Computed values

harmonic transition-state theory on rev-vdW-DF2 predicts that CH2CH(a) → CH2(a) + CH(a) on the iridium (211) surface (remark: this method missed its lab check on barriers) has a 200 °C forward rate constant, log10(k/s⁻¹) of 0.3, a 300 °C forward rate constant, log10(k/s⁻¹) of 2.5, a 400 °C forward rate constant, log10(k/s⁻¹) of 4.0 and a common logarithm of the rate constant of the back reaction in s⁻¹ per site, at 300 °C and unit coverages of -0.2.
harmonic transition-state theory on optB88-vdW//rev-vdW-DF2 predicts that Al(CH3)2BrCl* + TaBr4* → Ta(CH3)Br4* + Al(CH3)BrCl* on Al3Ta(110) (Al termination) (remark: the same calculation in rev-vdW-DF2 missed its lab check on barriers; only an estimate, as no saddle converged) has a log10 of the forward rate constant in site⁻¹ s⁻¹ at 200 °C and unit coverages of -9.1, a log10 of the forward rate constant in site⁻¹ s⁻¹ at 300 °C and unit coverages of -5.4, a log10 of the forward rate constant in site⁻¹ s⁻¹ at 400 °C and unit coverages of -2.8 and a common logarithm of the rate constant of the back reaction in s⁻¹ per site, at 300 °C and unit coverages of 0.6.
harmonic transition-state theory on rev-vdW-DF2 gives the reaction Ru(cyclo[C(CH(CH3)2)CHCHC(CH2)CHCH])(chd)* → Ru(chd)* + cyclo[C(CH(CH3)2)CHCHC(CH2)CHCH]* on Ru(0001) (chd: 1,3-cyclohexadiene) (remark: this method missed its lab check on barriers) a 200 °C forward rate constant, log10(k/s⁻¹) of 4.6, a 300 °C forward rate constant, log10(k/s⁻¹) of 6.0, a 400 °C forward rate constant, log10(k/s⁻¹) of 7.0 and a common logarithm of the rate constant of the back reaction in s⁻¹ per site, at 300 °C and unit coverages of 2.6.
harmonic transition-state theory on optB88-vdW//rev-vdW-DF2 gives the dissociation of adsorbed HCN into adsorbed CH and N on Co(0001) (remark: the same calculation in rev-vdW-DF2 missed its lab check on barriers) a 200 °C forward rate constant, log10(k/s⁻¹) of 0.4, a 300 °C forward rate constant, log10(k/s⁻¹) of 2.6, a 400 °C forward rate constant, log10(k/s⁻¹) of 4.1, a common logarithm of the rate constant of the back reaction in s⁻¹ per site, at 300 °C and unit coverages of 2.0 and a base-10 logarithm of the reactive sticking coefficient at 300 °C of -0.1.
harmonic transition-state theory on r²SCAN+rVV10//rev-vdW-DF2 predicts that the decomposition of adsorbed Ta(NH3)Cl4 to adsorbed Ta(NH2)Cl4 and adsorbed H on the nitrogen-terminated (10-11) face of ε-TaN (remark: the same calculation in rev-vdW-DF2 missed its lab check on barriers) has a 200 °C forward rate constant, log10(k/s⁻¹) of 2.2, a 300 °C forward rate constant, log10(k/s⁻¹) of 4.1 and a 400 °C forward rate constant, log10(k/s⁻¹) of 5.4.
harmonic transition-state theory on optB88-vdW//rev-vdW-DF2 predicts that the elementary step NH3* → NH2* + H* on F-covered Mo(110) with 10.7 preadsorbed F atoms per nm² (A = 1.12 nm²) (remark: the same calculation in rev-vdW-DF2 missed its lab check on clean surfaces' barriers; the layer has a lower arrangement that the search missed; the barrier may be too high, as the path starts above the reactants' lowest state) has a 200 °C forward rate constant, log10(k/s⁻¹) of 3.6, a 300 °C forward rate constant, log10(k/s⁻¹) of 5.2, a 400 °C forward rate constant, log10(k/s⁻¹) of 6.3 and a common logarithm of the rate constant of the back reaction in s⁻¹ per site, at 300 °C and unit coverages of 1.0.
harmonic transition-state theory on rev-vdW-DF2 gives Br atom transfer from adsorbed SiBrCl to the Si-terminated C54-TiSi2(111) surface, leaving SiCl* (remark: this method missed its lab check on barriers; the saddle has no imaginary mode on a rigid slab; the saddle is mainly another motion than the bond's breaking) a 200 °C forward rate constant, log10(k/s⁻¹) of 8.1, a 300 °C forward rate constant, log10(k/s⁻¹) of 8.9, a 400 °C forward rate constant, log10(k/s⁻¹) of 9.5 and a common logarithm of the rate constant of the back reaction in s⁻¹ per site, at 300 °C and unit coverages of 8.9.
harmonic transition-state theory on r²SCAN+rVV10//rev-vdW-DF2 predicts that the elementary step Sc(C2H5)Br2* → Sc(C2H4)Br2* + H* at the Al/Sc-terminated (111) surface of Al3Sc (remark: the same calculation in rev-vdW-DF2 missed its lab check on barriers; the barrier may be too low, as DFT didn't follow the whole path) has a 200 °C forward rate constant, log10(k/s⁻¹) of 5.3, a 300 °C forward rate constant, log10(k/s⁻¹) of 6.7, a 400 °C forward rate constant, log10(k/s⁻¹) of 7.7 and a common logarithm of the rate constant of the back reaction in s⁻¹ per site, at 300 °C and unit coverages of 7.0.
harmonic transition-state theory on RPBE//rev-vdW-DF2 predicts that the dissociation of adsorbed Al(CH3)Br into adsorbed Al(CH3) and Br on W(110) (remark: a bond is so stretched that an adsorbate may be little more than its pieces) has a 200 °C forward rate constant, log10(k/s⁻¹) of 12.4, a 300 °C forward rate constant, log10(k/s⁻¹) of 12.4 and a 400 °C forward rate constant, log10(k/s⁻¹) of 12.4.
harmonic transition-state theory on rev-vdW-DF2 gives the reaction TaCp(CO)* → Ta(Cp)* + CO* on Si-terminated TaSi2(10-12) (remark: this method missed its lab check on barriers; the surface itself rearranges) a 200 °C forward rate constant, log10(k/s⁻¹) of 8.3, a 300 °C forward rate constant, log10(k/s⁻¹) of 9.2 and a 400 °C forward rate constant, log10(k/s⁻¹) of 9.9.
harmonic transition-state theory on rev-vdW-DF2 gives CH2N* → HCN* + H* on the Al-terminated RuAl(100) surface (remark: this method missed its lab check on barriers) a 200 °C forward rate constant, log10(k/s⁻¹) of -3.7, a 300 °C forward rate constant, log10(k/s⁻¹) of -0.8, a 400 °C forward rate constant, log10(k/s⁻¹) of 1.2 and a common logarithm of the rate constant of the back reaction in s⁻¹ per site, at 300 °C and unit coverages of 1.8.
harmonic transition-state theory on optB88-vdW//rev-vdW-DF2 predicts that the decomposition of COH* to CO* and H* on the Sc/Si-terminated (010) surface of ScSi indexed with c < a < b (remark: the same calculation in rev-vdW-DF2 missed its lab check on barriers; the program warned about an electronic state) has a 200 °C forward rate constant, log10(k/s⁻¹) of 8.0, a 300 °C forward rate constant, log10(k/s⁻¹) of 8.8, a 400 °C forward rate constant, log10(k/s⁻¹) of 9.4 and a common logarithm of the rate constant of the back reaction in s⁻¹ per site, at 300 °C and unit coverages of -4.8.